Computed values

We ran PBE0-D3(BJ) on the gas-phase reaction W(vtms)(CO)5 → W(CO)5 + SiMe3(vinyl) (vtms: vinyltrimethylsilane) and found that its shortest W-C distance to the leaving group in the reactant geometry is 2.402 Å, its maximum W–C bond distance to the dissociating ligand in the undissociated reactant is 2.430 Å, its total Mayer-Wiberg bond order to the leaving ligand is 0.62, its Bader fragment charge of the leaving ligand before dissociation is -0.09 e and its non-ZPE-corrected dissociation energy to fragments in their unrelaxed geometries is 195 kJ/mol.